DFT results

| Formula | Symmetry | Case | Theory | Result |
|---|---|---|---|---|
| InGa3NSb3 | P3m1, #156 | - | r2SCAN-L | density of states within about 0.2 eV of the Fermi level 0.222 states/eV per atom |
| Zr-Rh-Ga compound Zr3Rh2Ga4 | P-6, #174 | pressurized to 16 GPa | DFT-r2SCAN | lattice constant a 6.752 Å; lattice constant c 3.579 Å; density 8.912 g/cm³; mean distance to the nearest neighbour 2.577 Å; shortest distance from Zr to its first shell of neighbours 2.701 Å; longest distance from Zr to its first shell of neighbours 2.997 Å |